Computed values

## Y2IrNi (space group P4/mmm), substitutional Fe on the Ni site, 1 of 8 replaced
DFT (r2SCAN) results
electronic density of states near the Fermi level (within about 0.4 eV): 0.572 states/eV per atom
spin polarization P close to the Fermi level: -11.07 %
highest spin magnetic moment among all atomic sites: 2.246 Bohr magnetons

## HfTi5N5 (space group C2/m), Zr substituting for Hf, 1 in 4
vdW-DF-C09 results
electronic density of states near the Fermi level (within about 0.4 eV): 0.476 states/eV per atom

## Ga2NP (space group Cm), neutral Li interstitial, 24-site supercell
DFT (PBEsol) results
electronic density of states near the Fermi level (within about 0.4 eV): 0.137 states/eV per atom

## Ca2MgZnBi4 (space group I-4m2), neutral O interstitial, 32-atom cell
SG4 results
electronic density of states near the Fermi level (within about 0.4 eV): 0.235 states/eV per atom

## SrMg4AgZn2 (space group R-3m)
MS-B86bl results
electronic density of states near the Fermi level (within about 0.4 eV): 0.408 states/eV per atom

## Nb2NiAl3 (space group P63/mmc)
DFT (r2SCAN) results
remark: doubtful: the average over energy may be far from the value at the Fermi level itself, and can even change the other way
electronic density of states near the Fermi level (within about 0.4 eV): 0.455 states/eV per atom

## GdPd2O4 (space group I41/a), neutral B interstitial, 28-site supercell
BEEF-vdW results
electronic density of states near the Fermi level (within about 0.4 eV): 0.195 states/eV per atom
spin polarization P close to the Fermi level: 1.79 %
total spin magnetic moment of the cell: 27.98 Bohr magnetons
highest spin magnetic moment among all atomic sites: 6.751 Bohr magnetons

## orthorhombic SrCuO2
DFT (r2SCAN) results
electronic density of states near the Fermi level (within about 0.4 eV): 0.171 states/eV per atom

## Sc2NiIn8 (space group P4/mmm), neutral Sc vacancy defect, 33-site supercell
hybrid DFT (HSE06) results
electronic density of states near the Fermi level (within about 0.4 eV): 0.336 states/eV per atom

## BaRhPd2Ga4 (space group R-3m)
r2SCAN+SOC results
electronic density of states near the Fermi level (within about 0.4 eV): 0.407 states/eV per atom

## Hf5In (space group P4/mmm), neutral He interstitial, 24-atom cell
DFT (r2SCAN) results
electronic density of states near the Fermi level (within about 0.4 eV): 0.917 states/eV per atom

## δ′-NbN (space group P63/mmc), F substituting for N, 25% F
DFT (r2SCAN) results
electronic density of states near the Fermi level (within about 0.4 eV): 0.518 states/eV per atom

## hexagonal Pd2Ge, substitutional Bi on the Ge site (site 1 of 2), dopant: Bi, 11.1%
hybrid DFT (HSE06) results
electronic density of states near the Fermi level (within about 0.4 eV): 0.163 states/eV per atom

## rutile VO2, substitutional C on the O site, 1 of 16 replaced
DFT (r2SCAN) results
electronic density of states near the Fermi level (within about 0.4 eV): 0.327 states/eV per atom
spin polarization P close to the Fermi level: 98.37 %
total spin magnetic moment of the cell: 6 Bohr magnetons
highest spin magnetic moment among all atomic sites: 1.079 Bohr magnetons

## delta-Al3Ni2, substitutional Li on the Ni site, 1 of 12 replaced
DFT (r2SCAN) results
electronic density of states near the Fermi level (within about 0.4 eV): 0.265 states/eV per atom

## Sr3Al11 (space group C2/m), substitutional Tl on the Al site (12-fold site), 1 of 22 replaced
optB88-vdW results
electronic density of states near the Fermi level (within about 0.4 eV): 0.390 states/eV per atom